Computed values

With r2SCAN, we obtain for an O atom (bonded to 1 In, 1 Ga and 1 Zn; 3.94 Å from the defect) at interstitial H (charge -1; as H on metal; nearest metals Ga at 1.6 Å, Zn at 1.7 Å, In at 3.3 Å, Ga at 3.4 Å and In at 3.4 Å) in amorphous InGaZnO4 of low density (5.24 g/cm³) (remark: not checked against measurements; a learned potential made the glass; usually not the lowest form at this charge; without the cell's charged background, about 0.2 eV higher per unit of positive charge; with the core hole its sign may differ) an O 1s BE shift (initial state only) vs. mean O BE of the defect-free film of -0.18 eV and an initial-state ΔBE(O 1s) vs. the same atom without the defect of -0.06 eV.